Calculated properties

We ran DFT (r2SCAN) on Sc₃GaO₆ [No. 36] and found that its highest phonon frequency is 753 cm-1, its highest longitudinal phonon frequency at gamma is 753 cm-1, its mean phonon frequency is 377 cm-1, its Debye temperature of the mean phonon frequency is 723 K, its widest phonon gap is 18 cm-1 and its zero point energy is 70.1 meV/atom.